DFT results

SiHCl3* → SiCl3* + H* on Mo(321) by optB88-vdW//rev-vdW-DF2 (remark: not checked against measurements) -> Δ_rE for separately adsorbed species -1.26 eV
hydroxylated m-ZrO2(-111) with 4.5 × 10¹⁴ bridging OH/cm², reaction MoCl5 → MoCl4* + Cl* at a full inhibitor layer of bis(dimethylamino)dimethylsilane (bound by SiMe2(NMe2)2 + H* → SiC4H12N* + C2H7N; 2.3 per nm²), less one molecule per cell,, cell footprint 1.33 nm², gas pressure set to 10 Pa by transition-state theory on HSE06-D3(BJ)//r2SCAN+rVV10 (remark: not checked against measurements; from a constrained structure, not a true saddle; in the adsorbed product the ligand only bridges to the surface; other bonds change too; with estimated vibrations) -> log10 k_r (reverse reaction, k_r in s⁻¹) at 400 °C 7.9
polar orthorhombic (Pca21) ZrO2 with Ce on 6.25% of the cation sites, (111) film at -1% biaxial strain, one quasi-random Zr30Ce2O64 cell, uniform polarization reversal through the tetragonal structure by r2SCAN+rVV10 -> volume per cation at the transition state 34.13 Å³, calculated band gap (at the transition state) 2.61 eV
elementary step Al(CH3CH(CH2)CH3)2F* → Al(CH3CH(CH2)CH3)2* + F* over the Al–Rh-terminated (110) surface of RhAl by r2SCAN+rVV10//rev-vdW-DF2 (remark: this method puts whole depositions too far uphill) -> Δ_rE for separately adsorbed species 0.65 eV
V_O + 2 H near the a-HfO2/a-In2O3 interface, 2.4 angstroms inside the In2O3 (amorphous) from interface 1 by DFT (r2SCAN) (remark: one site in one model; a lower structure may be missing; the passivant doesn't stay bonded at the defect; a nearby site is lower; a lower state of another sort isn't counted; not checked against measurements) -> DFT reaction energy of passivation against H2 molecules, E_F at mid-gap in amorphous In2O3 (negative values exothermic) -2.27 eV
gas-phase ion-pair formation e⁻ + Ta(NtBu)(OH) → Ta(OH)⁻ + NtBu⁺ (rearranged) + e⁻ by ωB97M-V//ωB97X-D3(BJ) (remark: not checked against measurements; spin-contaminated) -> thermodynamic threshold energy at 0 K 11.52 eV
(100)-oriented freestanding β-Ga2O3 (C2/m) film 6 cation layers thick, hkl for a 12.2 × 3.0 × 5.8 Å cell, 2×1 in-plane cell, +2 H2O per face per 35 Å² by r2SCAN+rVV10 (remark: not checked against measurements; sensitive to the arrangement of H; the k-mesh can miss a band edge) -> electron affinity χ referenced to the bulk CBM on the side with the higher vacuum level 3.48 eV, E_vac − E_CBM(bulk) at the face with the lower vacuum level 3.08 eV
Si(001)-(2×1):H with non-rebonded SB steps, reaction H* + H* → H2(g) (recombinative desorption) at two neighbouring atoms of a step's edge (Si-H and Si-H), A = 4.73 nm² per surface cell by rev-vdW-DF2//r2SCAN+rVV10 (remark: not checked against measurements; its electronic state is in doubt) -> surface reaction energy excluding product desorption 2.20 eV, E_des of the gaseous product 0.06 eV
an isolated pair of neutral N and Pd atoms, lowest electronic state found, spin-unrestricted by scalar-relativistic r2SCAN -> excess of α over β electrons at an interatomic distance of 1.1 Å 3, excess of α over β electrons at an interatomic distance of 1.2 Å 3, excess of α over β electrons at an interatomic distance of 1.3 Å 3, excess of α over β electrons at an interatomic distance of 1.4 Å 3, excess of α over β electrons at an interatomic distance of 1.5 Å 3, excess of α over β electrons at an interatomic distance of 1.6 Å 3
In-Ga-Zn oxide (amorphous, 10:1:1 metal atomic ratio), In atom (bonded to 5 O; 2.67 Å from the defect) at interstitial H (charge -1; as H on metal; nearest metals In at 1.8 Å, In at 2.7 Å, In at 2.7 Å, In at 3.1 Å and In at 3.1 Å) by HSE06 on r2SCAN geometries (remark: such values missed their lab check, which had only other elements; a learned potential made the glass; usually not the lowest form at this charge) -> indium-115 quadrupolar coupling C_Q 234 MHz
orthorhombic Sc3P in Pnma, orthorhombic by RPBE//rev-vdW-DF2 (remark: not checked against measurements) -> ΔH_f (from solid Sc and black phosphorus) -0.80 eV/atom
beta-Si3N4, silicon-on-nitrogen antisite defect (Si_{N}), charge +2, spin 1/2, on the N site with 3 Si at a mean 1.73 Å, about C1 symmetry, nucleus: Si with 1 N at 1.88 Å and 3 Si at 2.21 to 2.33 Å, part of the defect and with the most spin by DD-PBE0 on HSE06 geometries (remark: the isotropic part lacks core polarization) -> A_iso(²⁹Si) 20.6 MHz, ²⁹Si dipolar hyperfine coupling T (A∥ = a_iso + 2T) -59.2 MHz
TiN(111), with a full layer of O in the places of the next N, and H on one O in three, F atom (bonded to Ti of the surface; one of 2 alike) of reacted F2 (split into 2 × F (on Ti)), coverage 1.08 per nm² by r2SCAN ΔSCF on r2SCAN+rVV10 geometries (remark: its lab check passed, but had no case like this; an idealized termination; other products may be lower) -> BE(F 1s) relative to the Fermi edge with single-line experimental calibration 684.76 eV
bare Cu(111) surface, ordered monolayer of the amine C4H11N (R-NH2 → RNH2*, R = butyl), Γ = 4.55 molecules nm⁻², 1/cell by rev-vdW-DF2 (remark: not checked against measurements) -> grafting energy per molecule from the vapour onto the ungrafted surface (favourable when negative) -0.84 eV, grafting energy per unit area from the vapour onto the ungrafted surface (negative = favourable) -3.8 eV/nm², work function of the surface without the monolayer 5.07 eV
outward migration of hydrogen at the Al/Ir-terminated (110) surface of IrAl, the most weakly bound atom of an adsorbed layer of 9.8 H atoms/nm² (5 per cell), with the others left on the surface, from its most stable site 2.15 to 4.3 Å deep to that up to 2.15 Å deep, no tunneling by r2SCAN+rVV10 + harmonic transition-state theory on rescaled rev-vdW-DF2 geometries and vibrations (remark: not checked against measurements) -> log₁₀ k (T = 200 °C, k in s⁻¹) 10.5, log₁₀ k (T = 300 °C, k in s⁻¹) 11.0, log₁₀ k (T = 400 °C, k in s⁻¹) 11.3
the reaction Ru(CH2CHCHCH2)(PhEt)* → Ru(CH2CHCHCH2)* + PhEt* on Ru(0001), PhEt: ethylbenzene by RPBE//rev-vdW-DF2 (remark: this method puts whole depositions too far uphill) -> Δ_rE for separately adsorbed species -1.09 eV